Formula, System, Theory, Remark, Final-state energy relative to the isolated neutral site and gas-phase HF [eV]
near-interfacial V_O in Si0.75Ge0.25(001)/SiO2/HfO2 (Si0.75Ge0.25 pseudomorphic to Si), "2.6 Å into the amorphous SiO2 from interface 1, the upper (001) face of Si0.75Ge0.25 against SiO2, total charge 0, reaction: among the atoms of Si-Si + HF, a step that breaks F-H and forms Hf-O, O-Hf, Si-H and Si-F", HISS, one path at one site in one model; not checked against measurements, -3.62